[ωB97X-D3(BJ)] gaseous Si(SH)2⁻, doublet, anion of: bis(sulfanyl)silicon: Si-S distance (center to ligand) = 2.256 Å, S-Si-S angle = 97 degrees
[ωB97X-D3(BJ)] post-reactive complex for CH3CH2SH + SiF(OSiH3)3 → HF + Si(OSiH3)3(SCH2CH3) (gas phase), singlet; second reactant: a molecular model of a fluoride; surface modeled: silica: Si-S distance (bond that the reaction forms) = 2.13 Å, Si-S Mayer bond order (bond that the reaction forms) = 1.07